[DFT-r2SCAN] MgTiPt (P-3m1): N(EF) with SOC = 0.56 per eV per atom, cohesive energy with SOC = 4.58 eV per atom